Calculated properties

* β-trisilicon tetranitride (P6_3/m), nitrogen-vacancy-assisted migration of nitrogen-site sulfur, path: the lowest for long-range travel, charge +2: r2SCAN (remark: not checked against measurements) migration barrier 5.26 eV
* the gas-phase dissociative ionization e⁻ + SiF2I2 → SiF2I + I⁺ + 2 e⁻: CCSD(T)//ωB97X-D3(BJ) (remark: not checked against measurements) thermochemical threshold energy at 0 K 13.40 eV
* SiH2(NMe2)2 adsorbed on bare RuAl(110), coverage 1.00 per nm², intact: r2SCAN+rVV10 (remark: this method missed its lab check; at best metastable, as a reacted form is lower in r2SCAN+rVV10) adsorption energy (negative if bound) -1.94 eV
* Lu,Ta co-doped antipolar orthorhombic Pbca HfO2 with 12.5% Lu and 12.5% Ta on the cation sites, stress-free, one quasi-random Hf24Lu4Ta4O64 cell: HSE06 on r2SCAN+rVV10 geometries (remark: not checked against measurements) highest filled level relative to the polar Pca21 phase's (aligned at the anions) -0.06 eV, lowest empty level relative to the polar Pca21 phase's (aligned at the anions) -0.14 eV